First-principles data

HSE06 on r2SCAN geometries run on a-InGaZnO4 (cooling rate 270 K/ps), O atom (bonded to 2 In and 1 Ga; 3.39 Å from the defect) at interstitial H (charge -1; as a hydroxyl; nearest metals Ga at 2.3 Å, Ga at 2.6 Å, In at 2.9 Å, Ga at 2.9 Å and Zn at 3.0 Å) (remark: such values missed their lab check; a learned potential made the glass; metals trap two of the electrons, and in HSE06 such forms are almost never as stable as charge +1; includes a lasting rearrangement of the glass) finished: ¹⁷O quadrupole coupling C_Q (eQV_zz/h) = 6.02 MHz
r2SCAN+rVV10 run on (101) face of α-cristobalite (SiO2) bearing 4.9 chlorine atoms per square nanometer, butanethiol adsorbed, 1.63 nm² cell (remark: not checked against measurements) finished: energy of molecular adsorption, with negative values meaning bound = -0.41 eV